crystal	space group	case	method	remark	total aluminum spin population [electrons]	total oxygen spin population [electrons]
alpha-Al2O3	R-3c	Al self-interstitial, charge 0, spin 1/2, about C3 symmetry	r2SCAN on HSE06 geometries	the state is in doubt	0.66	0.35